Computed values

rhombohedral bismuth indium oxide (BiIn3O6) (R3) / BLYP / formation enthalpy: -1.41 eV/atom
Ru2Co3Ni3 (P-4m2) / SevenNet-l3i5 (machine-learned potential) / formation enthalpy: 0.11 eV/atom
CaZn2 (P6/mmm) / MACE-MPA-0 (machine-learned potential) / formation enthalpy: -0.29 eV/atom; vs measured: CaZn2 (Imma): formation enthalpy -0.325 eV/atom (298 K)
tetragonal yttrium palladium oxide (Y2PdO4) (I4/mmm) / DFT (PBEsol) / formation enthalpy: -2.69 eV/atom
trigonal scandium yttrium oxide (ScY3O6) (P-3m1) / DFT (PBE) / formation enthalpy: -3.39 eV/atom
BeO (F-43m) / DFT (LDA) / formation enthalpy: -3.04 eV/atom; vs measured: BeO (P63mc): formation enthalpy -610.9 kJ/mol (298 K)
PbTiO2Te (P4/mmm) / DFT (PBE) / formation enthalpy: -1.25 eV/atom
tetragonal Nb-Co-Al compound NbCo2Al (P4/mmm) / MACE-MPA-0 (machine-learned potential) / formation enthalpy: -0.37 eV/atom
tetragonal scandium copper zirconium oxide (ScCuZr2O6) (I-42m) / DFT (PBEsol) / formation enthalpy: -2.72 eV/atom
hexagonal In3Cl2I (P-6m2) / DFT (LDA) (remark: doubtful: it includes the strain energy of another functional's geometry) / formation enthalpy: -0.76 eV/atom
alumotantite (AlTaO4) / DFT (PBEsol) / formation enthalpy: -3.03 eV/atom
tetragonal hafnium zirconium oxide (HfZrO4) (I41/a) / DFT (PBE) / formation enthalpy: -3.45 eV/atom
Pb2SnTiO6 (P4mm) / SCAN (remark: doubtful: it includes the strain energy of another functional's geometry) / formation enthalpy: -2.11 eV/atom
orthorhombic CdZn3S2Te2 (Cmm2) / DFT (r2SCAN) / formation enthalpy: -0.68 eV/atom
tetragonal In4GaAs2P3 (I-4m2) / DFT (r2SCAN) / formation enthalpy: -0.39 eV/atom
monoclinic lithium nickel aluminum oxide (Li2NiAlO4) (C2/m) / DFT (PBEsol) / formation enthalpy: -2.07 eV/atom
orthorhombic indium vanadium oxide (InVO4) (Cmmm) / DFT (LDA) / formation enthalpy: -2.26 eV/atom
rhombohedral cobalt platinum silicide (Co3PtSi4) (R3) / DFT (PBE) / formation enthalpy: -0.51 eV/atom
orthorhombic Al4P3As (Amm2) / PBEsol+D3(BJ) / formation enthalpy: -0.47 eV/atom
YSc2InN4 (I4/mmm) / DFT (PBEsol) / formation enthalpy: -1.40 eV/atom
NbSn3S8 (P-6m2) / DFT (LDA) (remark: doubtful: it includes the strain energy of another functional's geometry) / formation enthalpy: -0.46 eV/atom
monoclinic potassium sodium vanadium oxide (KNaVO3) (C2/c) / PBE+U / formation enthalpy: -2.31 eV/atom
tetragonal potassium copper bismuth fluoride (K2CuBiF6) (P4/mmm) / PBE+D3 (remark: doubtful: it includes the strain energy of another functional's geometry) / formation enthalpy: -2.24 eV/atom
WHfS2Se2 (Pm) / DFT (r2SCAN) (remark: doubtful: it includes the strain energy of another functional's geometry) / formation enthalpy: -0.99 eV/atom